DFT results

compound	system	theory	⟨d(Ru-Ru)⟩ to the surface before the kick [Å]	pre-kick Ru-O surface-attachment bond length [Å]	net Bader charge of the kicked ruthenium atom prior to recoil [e]	mean Bader charge ⟨q_O⟩ of its bonding partners before the recoil [e]	mean Bader charge ⟨q_Ru⟩ of its bonding partners before the recoil [e]
initially adsorbate-free Ru(0001) slab with O added at an areal density of 1.3 nm⁻²	recoil ejection of Ru from the surface, kick along the outward normal to the Ru atom, which has 9 Ru-Ru and 1 Ru-O bonds to the surface and lies 1.09 Å below the highest atom, 0.76 nm² cell at 0 K	r2SCAN	2.71	2.00	0.21	-0.86	0.05